DFT results

Q: What does hybrid DFT (HSE06) give for InNi2Sn (P4/mmm, tetragonal)?
A: The DOS within ~0.2 eV of E_F is 0.214 states/eV per atom, the ⟨v_F⟩ is 10.20 10⁵ m/s, the G_Hill is 37.89 GPa, the E_VRH is 103.6 GPa, the C11 is 184.4 GPa and the C12 is 90.61 GPa.

Q: What does DFT (LDA) give for TaMo4 (I4/m) (+2.4% biaxial strain in the (001) plane)?
A: The DOS within ~0.2 eV of E_F is 0.526 states/eV per atom.

Task: estimate the DFT-PBEsol result for Cr2Mn3Al (P4/mmm) (at 10 GPa).
Answer: DOS within ~0.2 eV of E_F 0.674 states/eV per atom

Task: estimate the DFT (r2SCAN) result for Ti5In (P4/mmm, tetragonal).
Answer: DOS within ~0.2 eV of E_F 1.140 states/eV per atom, unscreened plasma energy averaged over polarisation directions 3.089 eV, ω_p (basal plane) 3.691 eV, Drude plasma energy ħω_p along the c axis 1.180 eV, mean ρ_0 × λ over crystal directions 14.47 10⁻¹⁶ Ω m² and ρ_0λ within the basal plane 10.14 10⁻¹⁶ Ω m²

Q: What does DFT-PBEsol give for HfZrGe2 (P4/mmm, tetragonal)?
A: The DOS within ~0.2 eV of E_F is 0.247 states/eV per atom, the ⟨v_F⟩ is 4.225 10⁵ m/s, the G_Hill is 50.98 GPa, the E_VRH is 134.4 GPa, the C11 is 190.2 GPa and the C12 is 141.6 GPa.

Task: estimate the hybrid DFT (HSE06) result for Ta4AuC2S (P-6m2).
Answer: DOS within ~0.2 eV of E_F 0.234 states/eV per atom

Q: What does hybrid DFT (HSE06) give for Mg2Pd3Sb (P-3m1) (+2.4% biaxial strain in the (0001) plane)?
A: The DOS within ~0.2 eV of E_F is 0.302 states/eV per atom and the ⟨σ_∥⟩ (tension positive) is 3.966 GPa.

Q: What does hybrid DFT (HSE06) give for Mo2CuB2 (Immm, orthorhombic)?
A: The DOS within ~0.2 eV of E_F is 0.272 states/eV per atom.

Q: What does DFT-PBEsol give for HgSnSe (Cmme, orthorhombic) (under 1.5 GPa pressure)?
A: The DOS within ~0.2 eV of E_F is 0.136 states/eV per atom.

Q: What does LAK give for B2 CoGa (Pm-3m) (-1% uniaxial strain along [001]) (remark: doubtful: the average over energy may be far from the value at the Fermi level itself, and can even change the other way)?
A: The DOS within ~0.2 eV of E_F is 0.586 states/eV per atom and the ⟨v_F⟩ is 2.432 10⁵ m/s.

Task: estimate the DFT (r2SCAN) result for LuO (P63/mmc, hexagonal) (keeping the ScO lattice).
Answer: DOS within ~0.2 eV of E_F 0.253 states/eV per atom, unscreened plasma energy averaged over polarisation directions 5.244 eV, ω_p (basal plane) 3.494 eV, Drude plasma energy ħω_p along the c axis 7.622 eV, mean ρ_0 × λ over crystal directions 12.69 10⁻¹⁶ Ω m² and ρ_0λ within the basal plane 28.70 10⁻¹⁶ Ω m²

Task: estimate the DFT (r2SCAN) result for MoCuAl (Imma, orthorhombic).
Answer: DOS within ~0.2 eV of E_F 0.408 states/eV per atom, unscreened plasma energy averaged over polarisation directions 3.299 eV and mean ρ_0 × λ over crystal directions 18.48 10⁻¹⁶ Ω m²

Task: estimate the MS-B86bl result for TiPd7 (Fm-3m, cubic).
Answer: DOS within ~0.2 eV of E_F 1.102 states/eV per atom

Q: What does DFT-PBEsol give for Eu2PdPtGe6 (Amm2)?
A: The DOS within ~0.2 eV of E_F is 0.672 states/eV per atom, the DOS spin polarization near E_F is 49.30 %, the G_Hill is 33.40 GPa, the E_VRH is 89.50 GPa, the max. atomic spin moment m_s is 6.759 μB and the isotropic Poisson ratio (VRH) is 0.340.

Task: estimate the DFT (LDA) result for Sr2AgMg (Amm2, orthorhombic) (keeping the Sr2AgZn lattice).
Answer: DOS within ~0.2 eV of E_F 0.661 states/eV per atom and ⟨v_F⟩ 4.086 10⁵ m/s

Task: estimate the DFT-PBEsol result for TbSH (P4/nmm, tetragonal).
Answer: DOS within ~0.2 eV of E_F 2.418 states/eV per atom, DOS spin polarization near E_F -98.78 % and max. atomic spin moment m_s 5.794 μB

Task: estimate the WC result for CdO (Fm-3m).
Answer: DOS within ~0.2 eV of E_F 0.237 states/eV per atom and ⟨v_F⟩ 2.338 10⁵ m/s

Q: What does DFT-PBEsol give for WMoRu4Rh2 (Amm2, orthorhombic)?
A: The DOS within ~0.2 eV of E_F is 0.627 states/eV per atom, the G_Hill is 191.3 GPa, the E_VRH is 480.5 GPa, the isotropic Poisson ratio (VRH) is 0.256, the aggregate compressional wave velocity V_P is 6.598 km s⁻¹ and the transverse sound velocity v_t of the polycrystalline aggregate is 3.781 km s⁻¹.

Q: What does hybrid DFT (HSE06) give for α-Ti ([11-20]–[1-100] shear strain: +1.5%)?
A: The DOS within ~0.2 eV of E_F is 0.569 states/eV per atom, the ⟨v_F⟩ is 4.180 10⁵ m/s, the energy difference ΔE with respect to the unstrained lattice is 0.610 meV/atom and the shear component of the stress tensor is 0.766 GPa.

Q: What does hybrid DFT (HSE06) give for V2MoCr (F-43m, cubic) (+1.5% biaxial strain parallel to (001))?
A: The DOS within ~0.2 eV of E_F is 0.731 states/eV per atom, the ⟨v_F⟩ is 5.711 10⁵ m/s, the energy difference ΔE with respect to the unstrained lattice is 6.474 meV/atom and the ⟨σ_∥⟩ (tension positive) is 5.382 GPa.

Task: estimate the SG4 result for GeSi7C2 (R3m, rhombohedral) (under 4 GPa pressure).
Answer: DOS within ~0.2 eV of E_F 0.166 states/eV per atom

Task: estimate the MS-PBEl result for GaAl3N3As (Pm, monoclinic) (uniaxial [100] strain of +0.8%).
Answer: DOS within ~0.2 eV of E_F 0.065 states/eV per atom, energy difference ΔE with respect to the unstrained lattice 0.582 meV/atom and applied uniaxial stress (σ > 0 for tension) 1.960 GPa

Task: estimate the DFT-PBEsol result for LaNiGa (C2/m, monoclinic).
Answer: DOS within ~0.2 eV of E_F 0.641 states/eV per atom, G_Hill 19.03 GPa, E_VRH 52.73 GPa, unscreened plasma energy averaged over polarisation directions 4.014 eV, mean ρ_0 × λ over crystal directions 14.98 10⁻¹⁶ Ω m² and isotropic Poisson ratio (VRH) 0.385

Q: What does hybrid DFT (HSE06) give for MgPt5 (Cmmm, orthorhombic) (uniaxial [100] strain of +1.5%)?
A: The DOS within ~0.2 eV of E_F is 0.508 states/eV per atom, the energy difference ΔE with respect to the unstrained lattice is 2.072 meV/atom and the applied uniaxial stress (σ > 0 for tension) is 2.786 GPa.